Calculated properties

compound, case, method, remark, result
clean NiAl(110) surface, "surface Ni atom (bonded to 6 Al and 4 Ni, and to O of the adsorbate; 0.2 Å below the adsorbate-free surface's top heavy atom) beside reacted Cr(CO)6 (split into C5CrO5 (on Al and Ni) and CO (on Ni)), coverage 1.08 per nm²", r2SCAN+rVV10, other products may be lower, shortest bond length Ni-Al 2.37 Å; longest bond length Ni-Al 2.62 Å; shortest bond length Ni-Ni 2.70 Å; longest bond length Ni-Ni 2.98 Å; bond length Ni-O (to the adsorbate) 2.04 Å
"model SiOCH surface (methylated a-SiO2, 2.8 Si-CH3 and 1.4 OH per nm²) bearing O-MoF5* formed from O-H* and MoF6 with release of HF", "H2 adsorbed, 1.45 nm² cell", rev-vdW-DF2//r2SCAN+rVV10, not checked against measurements; one patch of a glass that a learned potential made; the slab may have a lower form, molecular adsorption energy (negative if bound) -0.11 eV
clean AlN(10-10) surface, "Al atom (in C2H6Al; bonded to 2 C, and to 2 N of the surface) of reacted AlMe3 (split into C2H6Al (on Al and N) and CH3 (on Al)), coverage 1.08 per nm²", r2SCAN on r2SCAN+rVV10 geometries, other products may be lower, "Bader charge of Al (ground state) 2.33 e; Bader charge of Al (with the core hole, counting its charge) 2.38 e; adsorbate's gain of Bader electrons with the core hole (which overstates the charge transfer) 0.42"
monoclinic hafnium oxide, "hydrogen incorporated on the oxygen sublattice, threefold O site, charge +1", r2SCAN meta-GGA, -, displacement of H from the lattice site 0.06 Å